Calculated properties

Calculations on VHf6Sb2 in P-62m with MACE-MPA-0 (machine-learned potential) yield an energy of formation of -0.33 eV/atom. Calculations on Cu4SnSiS6 in Cm with HSE06 yield an energy of formation of -0.50 eV/atom. With HSE06, we obtain for Al3Hf2Sc in Imma (remark: doubtful: it includes the strain energy of another functional's geometry) an energy of formation of -0.40 eV/atom. Calculations on Ga4Ni8TaZrSc2 in Imm2 with PET-OMat-S (machine-learned potential) yield an energy of formation of -0.53 eV/atom. Calculations on Ta4SeS11 in Pm with PET-OMat-S (machine-learned potential) (remark: doubtful: it includes the strain energy of another functional's geometry) yield an energy of formation of -0.78 eV/atom. With PBEsol, we obtain for Mo2TaB2 in P4/mbm an energy of formation of -0.51 eV/atom. With MS-PBEl, we obtain for ScGe2BiTe5 in R3m (remark: doubtful: it includes the strain energy of another functional's geometry) an energy of formation of -0.41 eV/atom. Calculations on TaLa2N3O in Immm with HSE06 yield an energy of formation of -1.86 eV/atom. With LDA, we obtain for NiRu4 in Immm (remark: doubtful: it includes the strain energy of another functional's geometry) an energy of formation of 0.12 eV/atom. With PBEsol, we obtain for Y3LuN2Bi2 in Imma an energy of formation of -1.36 eV/atom. Calculations on Ac2MgO4 in I4/mmm with HSE06 yield an energy of formation of -3.22 eV/atom. With HSE06, we obtain for RuCrMo2N4 in P-3m1 (remark: doubtful: it includes the strain energy of another functional's geometry) an energy of formation of -0.04 eV/atom.